First-principles data

cubic nickel monoaluminide [Pm-3m], V_Al–Cl complex, Cl with 8 Ni and 5 Al neighbors | RPBE on rescaled r2SCAN geometries (remark: not checked against measurements; the small cell strains the interstitial, raising its energy; the lone vacancy reconstructs, with one Ni atom moved from its own site to a site of Al) | E_b of interstitial Cl to the vacancy (no ZPE, E_b > 0 for attraction): 3.60 eV | E_b(Cl–vacancy) for interstitial Cl (positive = bound, incl. r²SCAN ZPE): 3.64 eV
cubic scandium trialuminide [Pm-3m], V_Al–Cl complex, Cl with 8 Al and 4 Sc neighbors | RPBE on rescaled r2SCAN geometries (remark: not checked against measurements) | E_b of interstitial Cl to the vacancy (no ZPE, E_b > 0 for attraction): 3.20 eV | E_b(Cl–vacancy) for interstitial Cl (positive = bound, incl. r²SCAN ZPE): 3.23 eV
TiSi2 [Fddd], Cl trapped at a vacancy of Si, Cl next to 5 Ti and 9 Si | PBEsol on rescaled r2SCAN geometries (remark: not checked against measurements) | E_b of interstitial Cl to the vacancy (no ZPE, E_b > 0 for attraction): 5.37 eV | E_b(Cl–vacancy) for interstitial Cl (positive = bound, incl. r²SCAN ZPE): 5.37 eV
Ru2Al3 [I4/mmm], Cl trapped at a vacancy of Al, the lowest of the inequivalent Al sites, Cl next to 4 Ru and 5 Al | PBEsol on rescaled r2SCAN geometries (remark: not checked against measurements) | E_b of interstitial Cl to the vacancy (no ZPE, E_b > 0 for attraction): 4.70 eV | E_b(Cl–vacancy) for interstitial Cl (positive = bound, incl. r²SCAN ZPE): 4.72 eV